* monoclinic Ba<sub>2</sub>Ge<sub>2</sub>C<sub>3</sub> in C2/m: PBEsol bulk modulus 63 GPa
* trigonal Al<sub>7</sub>Zr<sub>2</sub>Ba<sub>2</sub> in P-3m1: r2SCAN bulk modulus 26 GPa
* monoclinic PtNi<sub>2</sub>Co<sub>3</sub> in C2: r2SCAN bulk modulus 224 GPa
* Nd3AsSe3 in P213: r2SCAN+rVV10 bulk modulus 76 GPa
* Sr6ZrO8 in Fm-3m: r2SCAN bulk modulus 93 GPa
* triclinic Ge<sub>7</sub>Si<sub>25</sub> in P1: r2SCAN bulk modulus 92 GPa
* orthorhombic Ir<sub>2</sub>SrP<sub>2</sub> in Pnma: r2SCAN+rVV10 bulk modulus 120 GPa
* trigonal Zr<sub>2</sub>AsN<sub>2</sub> in P-3m1: r2SCAN bulk modulus 146 GPa
* rhombohedral Zr<sub>2</sub>Hf<sub>2</sub>KN<sub>5</sub> in R-3m: PBEsol bulk modulus 175 GPa
* Sn4Se3S in R-3m: r2SCAN+rVV10 bulk modulus 28 GPa
* orthorhombic VS (vanadium monosulfide) in Pmmn: r2SCAN bulk modulus 91 GPa
* monoclinic Pd<sub>2</sub>NiTe<sub>2</sub> in P2<sub>1</sub>/m: r2SCAN bulk modulus 93 GPa